Computed values

rev-vdW-DF2 gives the band of the O-H stretch of hydrogen-bonded OH bonded to Ru and Si (one mode per cell) at the reacting site after the step O-Ru(C5H5)(CO)2* + H2O → O-Ru(OH)(CO)2* + CpH (earlier: RuCpEt(CO)2 binds at O-H and loses Et as C2H6) on SiO2(101) (α-cristobalite, 4.9 single silanols/nm²) (cell area 1.6 nm²) (remark: not checked against measurements; the product may have lower forms) an IR band intensity per simulation cell (electric field along the surface normal) of 51 km/mol. HSE gives Au on the Ga site in beta-Ga2O3 (C2/m, monoclinic) (charge +1, spin 1/2, on the Ga site with 6 O at a mean 2.00 Å, about C1 symmetry, nucleus: Ga with 6 O at 1.91 to 2.19 Å, 3.17 Å from the atom with the most spin) (remark: the isotropic part lacks core polarization) an isotropic hf interaction constant a of ⁶⁹Ga of -21.7 MHz and a ⁶⁹Ga anisotropic hyperfine parameter b (A∥ = a + 2b) of 0.27 MHz. r2SCAN+rVV10 gives a single Ir adatom at an A step (with a square microfacet) of Al(111) (remark: the adatom is metastable, as it's lower once it enters or rearranges the surface) a closest Al contact distance at the base of the step of 2.35 Å and an absolute Hirshfeld spin magnetic moment at the base of the step of 0.00 μ_B. r2SCAN + transition-state theory predicts that O interstitial in low-density amorphous InGaZnO4 (4.75 g/cm³) (site average) (remark: a learned potential made the glass; not checked against measurements; a lower hop is often missed) has a log₁₀(k/s⁻¹) for the lowest-barrier hop of the excess oxide ion, q = -2, 100 °C of 3.4, a log₁₀(k/s⁻¹) for the lowest-barrier hop of the excess oxide ion, q = -2, 250 °C of 6.2 and a log₁₀(k/s⁻¹) for the lowest-barrier hop of the excess oxide ion, q = -2, 400 °C of 7.7. r2SCAN with HSE06 band edges + a polaron self-interaction correction gives Be on the Si site in Si2CN4 (Aea2, orthorhombic) (remark: the host's gap may be too narrow) an ε(-/2-) − Ev of 2.54 eV and an Ec − ε(-/2-) of 3.23 eV. transition-state theory on RPBE//r2SCAN+rVV10 gives the reaction NH2* + MeOH → OMe* + NH3 (surface group's replacement) on amorphous Si2N2O with 1.7 NH2, 3.4 OH and 3.4 NH per nm² (1.18 nm² supercell) (remark: not checked against measurements; its edge-sharing tetrahedra may be unusually reactive; one patch of a glass that a learned potential made) a log10 reaction rate (s⁻¹ per free site, from the gas, 1 Torr, 100 °C) of -14.1, a log10 reaction rate (s⁻¹ per free site, from the gas, 1 Torr, 200 °C) of -10.9, a log10 reaction rate (s⁻¹ per free site, from the gas, 1 Torr, 300 °C) of -8.8 and a log10 reaction rate (s⁻¹ per free site, from the gas, 1 Torr, 400 °C) of -7.3. HSE predicts that Si-site N complexed with H in the vicinity of the Si(001)–Si3N4 interface (z = 2.1 Å into Si, with z = 0 at interface 1) (remark: one site in one model; includes a wider rearrangement of the stack; not checked against measurements) has a binding energy Eb (> 0 if bound) with respect to the H interstitial 8.5 Å deep in Si, for EF at the Si VBM of 1.41 eV, a H binding energy referenced to an interstitial site 8.5 Å inside the Si (Fermi level at the center of the Si bandgap, positive if favorable) of 2.53 eV and an Eb (relative to H_i at 8.5 Å depth in Si, EF = EC of Si, positive if bound) of 2.36 eV. harmonic transition-state theory on optB88-vdW//rev-vdW-DF2 gives bond cleavage in CH3CH(CH3)OH* to yield CH3C(CH3)OH* and H* on Rh(111) with an acetylacetonate adlayer of 1.9 ligands nm⁻² (1.57 nm² cell, acac: acetylacetonate) (remark: the same calculation in rev-vdW-DF2 missed its lab check on clean surfaces' barriers; the barrier may be too high, as the path starts above the reactants' lowest state; may be too fast, as any rise to the separated fragments isn't counted) a log10(k1/s⁻¹), forward step, T = 200 °C of 0.6, a log10(k1/s⁻¹), forward step, T = 300 °C of 2.8 and a log10(k1/s⁻¹), forward step, T = 400 °C of 4.3.